Crystal; Case; Functional; Remark; Energy change of reaction from isolated reactants to adsorbed products [eV]
amorphous HfO2 with 6.7 OH per nm²; "reaction GaCl3 → GaCl2* + Cl* at a full inhibitor layer of aniline (bound by aniline + OH* → C6H6N* + H2O; 4.2 per nm²), less one molecule per cell,, 1.19 nm² cell"; ωB97M-V//r2SCAN+rVV10; "not checked against measurements; in the adsorbed product the ligand only bridges to the surface; one patch of a glass that a learned potential made"; -0.97